Simulation summary

We ran DFT-r2SCAN on a neutral Zn antisite on the Mo site in Ba2MoO6Zn in Fm-3m, No. 225 (40-atom cell) and found that its calculated largest spacing between adjacent energy levels near the Fermi level is 2.276 eV and its calculated energy gap between occupied and unoccupied states is 0.000 eV.